First-principles data

Within r²SCAN, Pd substituting for Cu in ScNiCu (I4mm) (1 in 9) is found to have a lattice constant a of 3.209 Å, a lattice constant c of 8.377 Å, a mean distance from the doped site to its 14 nearest neighbours of 2.872 Å and a change in volume per atom of 0.864 %.
Within r²SCAN, magnesium-site silver in tetragonal Mg4Pd3In (P4/mmm, no. 123) (site fraction 1/16) is found to have a lattice constant a of 4.386 Å, a lattice constant c of 7.109 Å, a mean distance from the doped site to its 13 nearest neighbours of 2.948 Å and a change in volume per atom of -0.228 %.